First-principles data

Calculations on the Zn_{Ga} defect in In3GaSe2S2 (P3m1) (1-in-4 doping, with -3% equibiaxial strain parallel to (0001)) with PBE+D3(BJ) yield a substitutional energy of 0.84 eV. Calculations on the Fe_{Al} defect in PtCuAl4 (I422) (1/16 substitution) with MACE-MPA-0 (machine-learned potential) yield a substitutional energy of 0.97 eV. Calculations on the Zn_{Ga} defect (site 2 of 4) in Ga4B2P5Sb (P3m1) (1/16 substitution) with r2SCAN (remark: doubtful: it includes the strain energy of another functional's geometry) yield a substitutional energy of 0.18 eV. Calculations on Se substituting for P in P (Cmce) (1 in 24) with r2SCAN+rVV10 (remark: doubtful: it includes the strain energy of another functional's geometry) yield a substitutional energy of 1.42 eV. With r2SCAN+D3(BJ)-ATM, we obtain for the La_{Zr} defect in anatase-type zirconia (1/18 substitution) (remark: doubtful: it includes the strain energy of another functional's geometry) a substitutional energy of 4.20 eV. Calculations on the Ge_{P} defect in Pt5InP (P4/mmm) (1/4 substitution) with PBE yield a substitutional energy of 0.24 eV. Calculations on Bi substituting for Si in Ni4GeSi (Pmn21) (1 in 4) with AM05 (remark: doubtful: it includes the strain energy of another functional's geometry) yield a substitutional energy of 3.62 eV. Calculations on Mn substituting for Ag in Li2AgP (P63/mmc) (1 in 6) with SevenNet-0 (machine-learned potential) yield a substitutional energy of 0.50 eV. With PBE, we obtain for S substituting for N (site 4 of 4) in alpha-Si3N4 (P31c) (1 in 16) (remark: doubtful: it includes the strain energy of another functional's geometry) a substitutional energy of 4.74 eV. With MACE-MPA-0 (machine-learned potential), we obtain for the Co_{Ni} defect (4-fold site) in LaNi2As2 (Cmme) (1/12 substitution) a substitutional energy of 0.35 eV. Calculations on Al substituting for Sn in rock-salt SnSe (Fm-3m) (1 in 16) with PBE (remark: doubtful: it includes the strain energy of another functional's geometry) yield a substitutional energy of 0.35 eV. With PBEsol, we obtain for Sn substituting for As in Al2SbAs (P-4m2) (1 in 8) (remark: doubtful) a substitutional energy of 1.65 eV.